Calculated properties

Crystal	Case	Functional	Remark	Cleavage work within the RuAl film or substrate, leaving its interfacial layer attached [J/m2]
coincidence interface of RuAl(110) with Ti(0001)	10:18 coincidence cell, rotation angle 5.3°, Ti strained by -2.2% and -4.2%	DFT (r2SCAN)	not checked against measurements; an idealized interface; the partner is strained, as a thick film wouldn't be	4.22